Calculated properties

ZnPtLaGe<sub>2</sub> (P4/nmm)
functional: r²SCAN
interband ε2 (0.5 eV): 52
interband ε2 (0.75 eV): 33
interband ε2 (1 eV): 18
interband ε2 (1.25 eV): 19
interband ε2 (1.5 eV): 20
interband ε2 (2 eV): 19

InCu<sub>7</sub> (Fm-3m)
functional: r²SCAN
shear modulus: 49.5 GPa
Young's modulus: 133 GPa
Poisson ratio: 0.34
density: 9.16 g/cm³
hydrostatic bulk modulus: 142 GPa
universal anisotropy index: 1.8